Simulation summary

m-HfO2, Tc substitutional on Hf, charge -1, spin 1, about C1 symmetry, nucleus: O with 3 Hf at 2.12 to 2.23 Å and 1 Tc at 2.23 Å, 2.23 Å from the atom with the most spin | hybrid DFT (HSE06) | oxygen-17 hyperfine interaction tensor eigenvalue closest to zero -4.12 MHz | principal component of A(¹⁷O) with the second-largest magnitude -5.13 MHz | principal component of A(¹⁷O) with the largest absolute value -10.4 MHz | core correction A1c to the ¹⁷O Fermi-contact hyperfine coupling 0.95 MHz
alpha-aluminum(III) oxide, Pb_Al center, charge 0, spin 1/2, about C3 symmetry, nucleus: O with 4 Al at 1.81 to 2.01 Å, 4.21 Å from the atom with the most spin, mean of 3 alike | hybrid DFT (HSE06) | oxygen-17 hyperfine interaction tensor eigenvalue closest to zero -4.60 MHz | principal component of A(¹⁷O) with the second-largest magnitude -4.68 MHz | principal component of A(¹⁷O) with the largest absolute value -8.92 MHz | core correction A1c to the ¹⁷O Fermi-contact hyperfine coupling 0.98 MHz